| Compound | Method | Interfacial spacing d [Å] |
|---|---|---|
| Pt(111)/BaO(110) (rock salt type) interface | r²SCAN+rVV10 | 2.39 |
| Pt3Sn(111)/AlF3(11−20) (rhombohedral trifluoride type) interface | r²SCAN+rVV10 | 2.69 |
| Ir(111) on MgTiO3(10−14) (ilmenite structure) | r²SCAN+rVV10 | 1.84 |
| Cr(110)/CdF2(111) (fluorite type) interface | r²SCAN+rVV10 | 1.44 |
| Sn(100)/ZrO2(101) (tetragonal zirconia structure) interface | r²SCAN+rVV10 | 2.36 |
| Sb(0001) on PbWO4(001) (scheelite structure) | r²SCAN+rVV10 | 2.74 |
| NiAl(110)/Al2O3(01−12) (corundum structure) interface | r²SCAN+rVV10 | 1.99 |
| Al(001)/Si2N2O(110) (sinoite type) interface | r²SCAN+rVV10 | 2.16 |